Simulation summary

Ag2MgS2Se2Si (C2, no. 5) / PET-MAD-S 1.6 (machine-learned potential) / bulk modulus B: 54 GPa
Co-Ni-Hg compound CoNi2Hg (P4/mmm, no. 123), at the lattice parameters of CoNi2Zn / DFT-PBEsol / bulk modulus B: 371 GPa